PBE0-D3(BJ)//ωB97X-D3(BJ) predicts that the gas-phase dissociative ionization e⁻ + BH2(OEt) → BH2 + OEt⁺ (rearranged) + 2 e⁻ (remark: not checked against measurements) has a thermochemical threshold E<sub>th</sub>(0 K) of 12.18 eV.
r2SCAN predicts that an O atom (bonded to 2 Ga and 1 Zn; 3.57 Å from the defect) at interstitial H (charge +1; as a hydroxyl; nearest metals Zn at 2.4 Å, Zn at 2.5 Å, In at 2.6 Å, Ga at 2.9 Å and In at 3.0 Å) in amorphous InGaZnO4 (cooled at 3 K/ps) (remark: such values missed their lab check; a learned potential made the glass; includes a lasting rearrangement of the glass) has a nuclear quadrupole coupling constant C_Q of ¹⁷O of 4.21 MHz and an asymmetry η<sub>Q</sub> of the quadrupole coupling tensor of 0.42.
optB86b-vdW gives a bilayer of WSSe (Se-W-S from the bottom) on MoSSe (S-Mo-Se from the bottom) in AbA AcA stacking (sites lettered from the bottom, anions in capitals, strained to a common lattice) (remark: not checked against measurements) an out-of-plane potential difference (top minus bottom, in vacuum) of 40.7 mV.
HSE06 gives a Re-for-Si substitution (Re<sub>Si</sub>) in β-Si<sub>3</sub>N<sub>4</sub> (M<sub>tot</sub> = 0 μ_B at q = -1, M<sub>tot</sub> = 1 μ_B at q = -2, metastable state at q = -2) (remark: one charge is never the lowest (negative U); such values missed their lab check) an emission bandwidth at 0 K for hole capture by a center of charge -2 of 0.50 eV.
scalar-relativistic r²SCAN gives the isolated neutral H–Zn diatomic system (energetically most favorable electronic state identified) an energy of the HOMO with the atoms 0.6 Å apart of -3.57 eV, an energy of the HOMO with the atoms 0.7 Å apart of -3.71 eV, an energy of the HOMO with the atoms 0.8 Å apart of -3.87 eV, an energy of the HOMO with the atoms 0.9 Å apart of -4.03 eV, an energy of the HOMO with the atoms 1 Å apart of -4.17 eV and an energy of the HOMO with the atoms 1.1 Å apart of -4.31 eV.
LDA predicts that cubic zinc-blende GaN with 8.33% of the cations substituted by Nd (σ = 0, single SQS configuration, Ga<sub>44</sub>Nd<sub>4</sub>N<sub>48</sub>) (remark: not checked against measurements) has a unit-cell dimension a of 4.531 Å.
HSE06 predicts that a Si DB with three Si nearest neighbours near the interface of Si(001)/SiO<sub>2</sub>/HfO<sub>2</sub>:La (0.7 Å deep in Si, interface 4, bottom Si(001)/SiO<sub>2</sub> interface) (remark: one site in one model) has a net spin moment of the cell at charge -1 of 0.00 μ_B, a closest-neighbor bond length of the Si atom, to another Si, charge state -1 of 2.345 Å and an IAO charge of the Si atom, charge state -1 of -0.34 e.
r²SCAN+rVV10 gives the reaction PH3(g) + Cl* → PH2* + HCl(g) (exchange with a surface group; the two bonds swap partners) at a surface Si atom that is rebonded to a step on Cl-covered Si(001)-2×1 with rebonded SB steps (4.73 nm² cell) (remark: not checked against measurements; a higher saddle may lie on the way; includes a rearrangement after desorption; the saddle covers only a later part of the step) an overall reaction barrier, maximum energy rise from any state to a subsequent state, including product desorption of 0.97 eV.
LAK + Boltzmann transport with a constant mean free path gives LaHg3 in P63/mmc (r2SCAN structure) (remark: not checked against measurements) a three-axis-averaged transverse orbital Δρ/ρ(0) at Bℓ = 100 T nm (ℓ the mean free path) of 3.5 %, a three-axis-averaged transverse orbital Δρ/ρ(0) at Bℓ = 1000 T nm (ℓ the mean free path) of 80 %, a longitudinal orbital MR (three-axis average, field × mean free path = 100 T nm) of 1.9 % and a longitudinal orbital MR (three-axis average, field × mean free path = 1000 T nm) of 29 %.
LAK + defect scattering theory gives a Cu-for-W substitution (Cu<sub>W</sub>) in WSi<sub>2</sub> in I4/mmm (remark: not checked against measurements; only the initial slope, as a whole at.% may add far less) a direction-averaged residual resistivity per atomic percent in the dilute limit of 81.6 μΩ cm per at.%.
r²SCAN-D4//PBE0-D3(BJ) predicts that the gas-phase reaction PH2(SiH3) → PH2 + SiH3 has a bond dissociation enthalpy (BDE) at 298 K of 279.9 kJ mol⁻¹.
DD-RSH-CAM gives interstitial F in ferroelectric LiTaO3 in R3c (remark: the guest may have taken a host atom's site) a nearest-neighbour F–Li distance, charge state +5 of 1.98 Å, a nearest-neighbour F–Li distance, charge state +3 of 2.06 Å, a nearest-neighbour F–Li distance, charge state +2 of 2.08 Å and a nearest-neighbour F–Li distance, charge state +1 of 2.06 Å.